DFT results

## MoSe3 [P-62m, hexagonal]
r2SCAN+rVV10 results
computed bandgap: 0.00 eV

## Ca3Sc [Pbcm, orthorhombic]
DFT (r2SCAN) results
net spin moment: 0.16 μB/atom

## MgSc2Te4 [C2/m, monoclinic]
r2SCAN+rVV10 results
volume per atom: 29.1 Å3/atom

## FeRhO3 [P63/mmc, hexagonal]
hybrid DFT (HSE06) results
computed lowest direct bandgap: 2.25 eV
ρ_calc: 6.45 g/cm^3
energy relative to competing phases: 24 meV per atom

## K3BiTe3 [P213, cubic]
r2SCAN+rVV10 results
net spin moment: 0.00 μB/atom

## LuV2Zn4 [I4/mmm, tetragonal]
DFT (r2SCAN) results
formation enthalpy: -0.27 eV per atom

## BiNiO2F [Cm, monoclinic]
r2SCAN+rVV10 results
formation enthalpy: -1.61 eV per atom

## VSb2Se7 [P-1]
r2SCAN+rVV10 results
maximum magnetic moment on an individual atom: 1.22 μB
saturation magnetization: 0.00 T

## PbAlF7 [Imma, orthorhombic]
DFT (r2SCAN) results
mass of F2 liberated in step 1 per unit mass of starting material: 5.2 %

## NiCr3O6 [P-1, triclinic]
r2SCAN+U results
maximum magnetic moment on an individual atom: 2.38 μB
ferromagnetic stabilization energy relative to the lowest competing magnetic order: -21 meV per magnetic atom

## L10 NiCu
DFT (PBEsol) results
formation enthalpy: 0.05 eV per atom

## MgZr(BO3)2 [R-3, rhombohedral]
DFT (r2SCAN) results
formation enthalpy: -3.04 eV per atom

## Pd2AuGaO5 [Pm, monoclinic]
DFT (r2SCAN) results
ρ_calc: 8.35 g/cm^3
energy relative to competing phases: 72 meV per atom
atomisation energy per atom: 4.01 eV per atom
density of states at the Fermi level: 0.10 per eV per atom

## Cu3InO6 [R-3m, rhombohedral]
DFT (r2SCAN) results
ρ_calc: 5.19 g/cm^3
energy relative to competing phases: 241 meV per atom
atomisation energy per atom: 3.80 eV per atom
density of states at the Fermi level: 0.42 per eV per atom

## ZnMn2WO6 [R3, rhombohedral]
r2SCAN+U+rVV10 results
elastic shear modulus: 42.8 GPa
tensile modulus: 117 GPa

## Cs4TiF10 [C2, monoclinic]
G0W0@r2SCAN results
minimum direct gap from r²SCAN-based G₀W₀: 6.03 eV
ΔEg (direct minus fundamental, G0W0 from r²SCAN): 0.00 eV

## LaHfSbO6 [P21/m, monoclinic]
r2SCAN+rVV10 results
computed bandgap: 4.49 eV

## GaRhF6 [P21/c]
DFT (r2SCAN) results
ρ_calc: 4.98 g/cm^3
energy relative to competing phases: 34 meV per atom
atomisation energy per atom: 4.02 eV per atom

## CoMn2S3 [Immm, orthorhombic]
r2SCAN+rVV10 results
formation enthalpy: -0.82 eV per atom

## ThMn2Ga2 [I4/mmm, tetragonal]
DFT (r2SCAN) results
bulk elastic modulus: 92 GPa

## SnV3O8 [P1, triclinic]
r2SCAN+U results
formation enthalpy: -2.31 eV per atom

## Fe2TiO5 [Cc]
r2SCAN+U results
ρ_calc: 4.80 g/cm^3
energy relative to competing phases: 61 meV per atom
lab value: Fe2TiO5 (pseudobrookite, Cmcm): density 4.39 g/cm³

## MoZn5 [Cmmm, orthorhombic]
DFT (r2SCAN) results
bulk elastic modulus: 130 GPa

## (001)-oriented LaCoGe2 surface [Cmcm, orthorhombic]
DFT (r2SCAN) results
E_surf: 1.09 J/m^2